YGa3Al2 (space group P-3m1); DFT (PBEsol); E_form -0.4 eV per atom
BAl2N3 (space group Cc); HSE06 hybrid DFT; calculated bandgap energy 4.2 eV